First-principles data

r²SCAN run on (010) LiAgF₄ surface (C2/c) finished: valence band maximum below the vacuum level = 9.10 eV